r2SCAN+rVV10 run on Ni/Mo(110) (single adatom, 3% biaxial tensile strain) finished: distance to the nearest Mo atom (at the easiest hop's saddle) = 2.32 Å, height above the clean surface's outermost atom (at the easiest hop's saddle) = 1.75 Å, Bader charge (at the easiest hop's saddle) = -0.39 e, magnitude of its Hirshfeld spin moment (at the easiest hop's saddle) = 0.00 μB